Within MACE-MPA-0 (machine-learned potential), InB5N4P2 [Amm2] (remark: doubtful: it includes the strain energy of another functional's geometry) is found to have a ΔH_f of -0.04 eV/atom. Al2TaNbO8 [Cm] was studied in MACE-MPA-0 (machine-learned potential), where its ΔH_f equals -3.03 eV/atom. Within PBEsol+SOC, NbSiC2 [P3m1] (remark: doubtful: it includes the strain energy of another functional's geometry) is found to have a ΔH_f of 0.13 eV/atom. Within SCAN, SnSi2GeO8 [P-4m2, no. 115] (remark: doubtful: it includes the strain energy of another functional's geometry) is found to have a ΔH_f of -2.24 eV/atom. Within LDA, In6AlSb7 [I-4m2, no. 119] is found to have a ΔH_f of -0.08 eV/atom. A sheet of As2S3 was studied in PBE, where its ΔH_f equals -0.09 eV/atom. Within PET-OMat-S (machine-learned potential), Hf2GeSiSe2 [P-4m2, no. 115] is found to have a ΔH_f of -0.95 eV/atom. Within rev-vdW-DF2, TaWS4 [P-6m2] is found to have a ΔH_f of -1.07 eV/atom.